First-principles data

ScGe2SbSe5, 2D slab; BLYP (remark: doubtful); ionization potential 6.1 eV
PtSnS2Se2 [Pm], substitutional I impurity at the Se site (I_Se) (next to 1 Pt and 2 Sn), 1 out of 8; r2SCAN+D3(BJ); substitution energy 0.4 eV